First-principles data

Crystal & Symmetry & System & Theory & Result \\
\hline
RuRh$_{2}$Ba$_{3}$O$_{9}$(0001) surface & R3m & terminated by half a layer of O over Ru & r2SCAN meta-GGA & vacuum work function 5.88 eV \\
SrP15 & P-1 & (001) surface, ending in P over 2 P & r2SCAN+rVV10 & specific surface energy 0.21 J/m^2 \\
AlPtIrTi(101) surface & I$\bar{4}$m2 & terminated by Pt over Al & r2SCAN meta-GGA & vacuum work function 4.51 eV \\
VCsF$_{4}$(10$\bar{1}$) surface & P2/c & terminated by Cs$_{2}$F$_{2}$ over 3 F, from the bulk band edges & r2SCAN+U & electron affinity χ 1.96 eV \\